Ni8SnAs2 (P-1) by DFT-PBEsol -> E_f -0.2 eV/atom